Computed values

r2SCAN meta-GGA gives Ag3TeSe3Br in R3m an average electron effective mass of 0.21 m_0.

r2SCAN meta-GGA predicts that RbBeCl3 in Cmc2_1 has an average electron effective mass of 0.46 m_0.

WC gives Rb2Li4PSb in Pmm2 an average electron effective mass of 0.23 m_0.

mBJ gives Ba2ZrSnN4 in I-4 an average electron effective mass of 0.65 m_0.

r2SCAN meta-GGA predicts that Ag2GaBTeSe3 in P1 has an average electron effective mass of 0.13 m_0.

r²SCAN+D3(BJ) predicts that Sr2MgB2S6 in C2/m has an average electron effective mass of 0.82 m_0.

DFT (PBEsol) gives YTl2BiS4 in P2/m an average electron effective mass of 0.23 m_0.

HSE06 hybrid DFT predicts that RbBaAs in F-43m has an average electron effective mass of 0.24 m_0.

r2SCAN meta-GGA gives RbY2TlS4 in P-6m2 an average electron effective mass of 0.85 m_0.

r2SCAN meta-GGA gives ZnSnPAs in I2_12_12_1 an average electron effective mass of 0.06 m_0.

r2SCAN meta-GGA predicts that Rb2InSbTe4 in P2/m has an average electron effective mass of 0.34 m_0.

PBEsol+D3(BJ) predicts that KAsTe2 in R3m has an average electron effective mass of 0.12 m_0.

DFT (PBEsol) predicts that BeZn3S2Se2 in Amm2 has an average electron effective mass of 0.18 m_0.

HLE17 gives Hf2TiSiC4 in P3m1 an average electron effective mass of 0.60 m_0.

vdW-DF2 gives Rb2Ra2SO2 in C2/m an average electron effective mass of 0.32 m_0.

mBEEF predicts that ordered Ba0.75Ca0.25Se in Cmmm (remark: doubtful) has an average electron effective mass of 0.47 m_0.

HLE17 predicts that Ga2Al2P3Sb in R3m has an average electron effective mass of 0.14 m_0.

rev-vdW-DF2 predicts that Pb3Zn2S2Te3 in Cm has an average electron effective mass of 0.24 m_0.

r2SCAN meta-GGA gives GaAlB2As4 in Pm (remark: doubtful) an average electron effective mass of 0.16 m_0.

DFT (PBEsol) gives Cs3RbNa2Sb2 in P3m1 an average electron effective mass of 0.14 m_0.

GAM gives MgCu2Se2 in P-3m1 an average electron effective mass of 0.07 m_0.

LDA (VWN) gives CaTlSeBr in R3m an average electron effective mass of 1.21 m_0.

r2SCAN meta-GGA gives TiGeO4 in I-4m2 (+2.4% (001) biaxial strain, out-of-plane dimension fixed) (remark: doubtful) an average electron effective mass of 1.16 m_0.

DFT-LDA gives Mg4HgSeTe4 in Imm2 an average electron effective mass of 0.14 m_0.

optB88-vdW predicts that Ba2AuP in R3m has an average electron effective mass of 0.40 m_0.

DFT-LDA gives Ca6SnO8 in Fm-3m an average electron effective mass of 0.43 m_0.

mBJ predicts that Sr2AgP in R-3m has an average electron effective mass of 0.30 m_0.

HSE12s gives Cs2RbInF4 in P2/m an average electron effective mass of 0.61 m_0.

r2SCAN meta-GGA gives PbCdSTe in R3m an average electron effective mass of 0.17 m_0.

DFT (PBEsol) predicts that CdTl2Cl2 in I4/mmm has an average electron effective mass of 0.28 m_0.

r2SCAN meta-GGA gives Rb3K2AgBiSb in R3m an average electron effective mass of 0.17 m_0.

r2SCAN meta-GGA gives Cu2HgSiSSe3 in Cm an average electron effective mass of 0.09 m_0.